| crystal | symmetry | case | method | remark | result |
|---|---|---|---|---|---|
| orthorhombic Sn2SbSe4 | Fdd2 | (100) slab, 3.5-Å-thick slab | r²SCAN+rVV10 | doubtful | work function Φ 5.29 eV |
| monoclinic Bi6Se2S4Te3 | Cm | - | rev-vdW-DF2 | - | E_f -0.32 eV/atom |
| tetragonal Ga4InIr5 | P4/mmm | (101) slab, 11.8-Å-thick slab | DFT (LDA) | doubtful: it includes the strain energy of another functional's geometry | specific surface energy 2.56 J/m^2 |
| orthorhombic uranium monosilicide | Pnma | (010) slab, 7.0-Å-thick slab | DFT-PBEsol | doubtful: the result may have an error that comes from the set-up or the analysis | highest spin magnetic moment among all atomic sites 0.890 μ_B |